Calculated properties

Crystal & System & Method & Remark & Bond length Zn-O [Å] & Shortest bond length Zn-O (to the surface) [Å] & Longest bond length Zn-O (to the surface) [Å] & Height above the adsorbate-free surface's top heavy atom [Å] \\
\hline
surface-hydroxylated m-HfO$_{2}$($\bar{1}$11) (2.3 OH_t and 2.3 OH_br per nm²) & Zn atom (in HOZn; bonded to O, and to 2 O of the surface) of the adsorbed product of the step O-ZnEt* + H2O → O-Zn(OH)* + C2H6 (earlier: ZnEt2 binds at O-H and loses Et as C2H6), coverage 0.76 per nm² & r2SCAN+rVV10 & the product may have lower forms & 1.91 & 1.86 & 1.90 & 0.4 \\